Calculated properties

Compound, Space group, Case, Functional, Workfunction [eV]
TaNb₂Mo₃ (010), Amm2, 6.4 Å thick, WC, 3.42
SrRuPF (101), P4/nmm, 14.5 Å thick, SG4, 3.80
LaPdGe₂Si, -, "(100) surface slab, ≈11-Å-thick layer with the outermost La substituted by Y, indices in the ordered crystal's lattice basis", PBEsol, 4.24
PtCuAl, P-3m1, "(11-20) surface, 4.2 Å film", r2SCAN+SOC, 4.79